Simulation summary

Within r2SCAN, CoZnKH6 [No. 149] (under an applied pressure of 20 GPa) (remark: doubtful: the gap is so narrow that the bands may be inverted) is found to have a hole eff. mass (directional harmonic avg.) of 0.766 m₀.
Within PBEsol, PbMg7S6Se2 [P3m1] (remark: doubtful) is found to have a hole eff. mass (directional harmonic avg.) of 3.898 m₀.